Computed values

When monoclinic AgAlGeO4 (space group C2) is calculated with GGA-PBEsol, the energy relative to the I-4 order with 100% unlike pairs is 18.23 meV/atom. When tetragonal CaAgAsS4 (space group I-4) (I-4 configuration, 78% heteroatomic pairs) is calculated with HSE (remark: doubtful: the cells may differ in a second way, such as a distortion that only some of them made, so their differences needn't come from the stated change), the energy relative to the I-4 order with 100% unlike pairs is -10.22 meV/atom. When monoclinic LiBGeS4 (space group C2) is calculated with HSE (remark: doubtful: it includes the strain energy of another functional's geometry), the energy relative to the I-4 order with 100% unlike pairs is 140.4 meV/atom. When tetragonal KGaGeO4 (space group I-4) (I-4 configuration, 33% heteroatomic pairs) is calculated with r²SCAN, the energy relative to the I-4 order with 100% unlike pairs is 69.06 meV/atom.